Calculated properties

Crystal	Case	Method	Remark	Reaction energy per added molecule (on going from 3.64 to 4.55 per nm², negative if favourable) [eV]
clean Cu(111)	ordered monolayer of the phosphonic acid C4H11O3P (R-PO(OH)2 → RPO3* + H2, R = butyl)	r2SCAN+rVV10 on rev-vdW-DF2 geometries	not checked against measurements; a small difference, which magnifies errors	-2.4